Calculations on ScSnSe2I (space group I-4m2) with PET-OMAD-S (machine-learned potential) yield a modulus of rigidity (Hill average) of 9.58 GPa, a Hill-averaged Young's modulus of 26.62 GPa, a C11 of 45.45 GPa, a C12 of 40.78 GPa, a C13 of 28.85 GPa and a C33 of 76.64 GPa.
With MACE-MPA-0 (machine-learned potential), we obtain for CdFeTe2 (space group No. 115) (under biaxial strain of +1% in the (001) plane) an atomic volume of 33 A^3/atom.